According to RPBE, HfTi2Co3Ge2Si (Pm) (remark: doubtful: it includes the strain energy of another functional's geometry) has an alloy formation enthalpy from the P3 parent compounds Ti3Co3Ge2Si and Hf3Co3Ge2Si of 0.571 meV atom⁻¹.